DFT results

| Formula | System | Method | Remark | Molecular adsorption energy, E(surface + molecule) − E(surface) − E(molecule) [eV] |
|---|---|---|---|---|
| bare tungsten(110) | (cyclopentadienyl)tris(dimethylamido)hafnium adsorbed on a full inhibitor layer of octylphosphonic acid (bound by OctPO3H2 → PC8H18O3* + ½ H2; 5.4 per nm²), 1.48 nm² periodic slab model | optB88-vdW//r²SCAN+rVV10 | not checked against measurements | -0.91 |